Simulation summary

DFT-PBEsol gives Sr2MnFeO6 (space group Fm-3m, cubic) (remark: doubtful) a density of states within about 0.2 eV of the Fermi energy of 0.312 states/eV per atom and a spin polarization ratio near the Fermi energy of 45.54 %.

DFT (r2SCAN) gives Ge3Pb2C3 (space group P3m1, trigonal) a density of states within about 0.2 eV of the Fermi energy of 0.187 states/eV per atom.

DFT-PBE gives VMoN2 (space group P4/mmm, tetragonal) (at 3 GPa) a density of states within about 0.2 eV of the Fermi energy of 0.789 states/eV per atom and a spin polarization ratio near the Fermi energy of 14.96 %.

DFT-PBEsol gives β-MoGe2 (space group I4/mmm) (+1% biaxial strain in the (001) plane) a density of states within about 0.2 eV of the Fermi energy of 0.222 states/eV per atom, an average electron speed at the Fermi level of 3.900 10⁵ m/s, an elastic strain energy of 3.486 meV atom⁻¹ and an average of the two in-plane principal stresses (tension taken as positive) of 3.891 GPa.

DFT-PBE predicts that Ti3NiSi4 (space group Pm, monoclinic) (-1% biaxial strain in the (001) plane) has a density of states within about 0.2 eV of the Fermi energy of 0.536 states/eV per atom, an elastic strain energy of 1.144 meV atom⁻¹ and an average of the two in-plane principal stresses (tension taken as positive) of -1.209 GPa.

DFT (r2SCAN) gives TaCr2 (space group Fd-3m, cubic) a density of states within about 0.2 eV of the Fermi energy of 0.853 states/eV per atom.

optB88-vdW predicts that SnWS2Se2 (space group P3m1, trigonal) has a density of states within about 0.2 eV of the Fermi energy of 0.285 states/eV per atom.

DFT (LDA) predicts that CsCrCl3 (space group P63/mmc) has a density of states within about 0.2 eV of the Fermi energy of 0.557 states/eV per atom, a spin polarization ratio near the Fermi energy of 99.00 % and a largest local magnetic moment (spin contribution) of 3.288 μ_B. In experiments on CsCrCl3 (phase not stated), the ordered moment is 3.2 μB (for Cr, neutron diffraction).